DFT results

| formula | space group | case | method | theoretical smallest direct gap [eV] |
|---|---|---|---|---|
| CsRb$_{2}$Ir$_{3}$Te$_{6}$ | Cm | - | HSE06 | 1.719 |
| BeZn3Se4 | Pm | +0.8% biaxial strain in the (010) plane | optB88-vdW | 1.612 |
| TaSbO$_{5}$ | P4/n | - | DD-r2SCANH+SOC | 5.298 |
| NaBO$_{2}$ | Cmc2$_{1}$ | uniaxial strain ∥ [010]: +3%, transverse dimensions constant | GLLB-SC | 8.790 |
| ordered Ga$_{0.25}$Al$_{0.75}$As$_{0.25}$Sb$_{0.75}$ | R3m | - | HSE06 | 0.877 |
| Au2CdSnS3Se | Cm | on the lattice of Ag2CdSnS3Se | WC | 0.520 |
| CuGaI4 | I-4 | - | HSE06 | 2.927 |
| BaCdS$_{2}$ | R-3m | - | GW (G0W0 from r2SCAN) | 4.378 |